Task: estimate the SevenNet-l3i5 (machine-learned potential) result for lead titanium tin oxide (Pb2TiSnO6) (P4/mmm).
Answer: softest optical mode frequency at q = 0 (negative if unstable) -230.7 cm^-1